First-principles data

According to r²SCAN, orthorhombic Cs$_3$RbIr$_2$Cl$_2$Br$_{10}$ [#25] (at 4 GPa) (remark: doubtful: the average over energy may be far from the value at the Fermi level itself, and can even change the other way) has a spin polarisation of the electronic states near the Fermi level of -46.43 %.